{"compound": "diamond cubic Si", "space_group": "Fd-3m", "system": "B on Si's site next to interstitial Ni, net spin 1 μB at charge 0 and 0 μB at charge -1", "method": "HISS", "remark": "such values missed their lab check", "relaxation energy (charge 0, from the geometry of charge -1) [eV]": 0.21, "Huang Rhys factor (charge 0, from the geometry of charge -1)": 10, "effective phonon energy (charge 0, along the 0/-1 configuration coordinate) [meV]": 20, "relaxation energy (charge -1, from the geometry of charge 0) [eV]": 0.16, "Huang Rhys factor (charge -1, from the geometry of charge 0)": 7.9, "effective phonon energy (charge -1, along the 0/-1 configuration coordinate) [meV]": 20}
{"compound": "4H-SiC", "system": "H-N pair (H_i–N_C), C(k) site, total magnetization 0 μ_B (q = +2) and 1 μ_B (q = +1)", "method": "r²SCAN", "remark": "a lower electronic state was found; it has rearranged away from the named sites; one charge is never the lowest (negative U); the pair isn't bound at some charges; such values missed their lab check", "relaxation energy (charge +2, from the geometry of charge +1) [eV]": 2.34}
{"compound": "beta-Si3N4", "system": "vacancy-Si pair (Vac_N–Si_N), 3-fold Si-coordinated N site (mean distance 1.74 Å) and 3-fold Si-coordinated N site (mean distance 1.74 Å), total magnetic moment 0 μB for q = -2 and 1 μB for q = -3", "method": "r²SCAN", "remark": "such values missed their lab check", "relaxation energy (charge -2, from the geometry of charge -3) [eV]": 0.77, "Huang Rhys factor (charge -2, from the geometry of charge -3)": 14, "effective phonon energy (charge -2, along the -2/-3 configuration coordinate) [meV]": 45, "relaxation energy (charge -3, from the geometry of charge -2) [eV]": 0.71, "Huang Rhys factor (charge -3, from the geometry of charge -2)": 13, "effective phonon energy (charge -3, along the -2/-3 configuration coordinate) [meV]": 43}
{"compound": "monoclinic HfO2", "space_group": "P2_1/c", "system": "C substituting for O, O site, CN = 4 (Hf), d_avg = 2.20 Å, M = 1 μB (q = -1), 0 μB (q = -2)", "method": "HSE", "remark": "one charge is never the lowest (negative U); such values missed their lab check", "relaxation energy (charge -1, from the geometry of charge -2) [eV]": 0.96, "Huang Rhys factor (charge -1, from the geometry of charge -2)": 26, "effective phonon energy (charge -1, along the -1/-2 configuration coordinate) [meV]": 30, "relaxation energy (charge -2, from the geometry of charge -1) [eV]": 0.98, "Huang Rhys factor (charge -2, from the geometry of charge -1)": 25, "effective phonon energy (charge -2, along the -1/-2 configuration coordinate) [meV]": 32}